crystal & space group & case & method & mean atomic volume [Å^3/atom] \\
\hline
MgZnO2 & Pmn21 & +1% biaxial strain in the (001) plane & GGA-PBE & 12.5 \\
CaHfH6 & R-3m & - & PET-OMat-S (machine-learned potential) & 7.7 \\
ZnSn3O4 & P4mm & - & rev-vdW-DF2 & 17.7 \\
ordered In0.5Ga0.5S & P-3m1, trigonal & - & PBE+D3(BJ) & 23.8 \\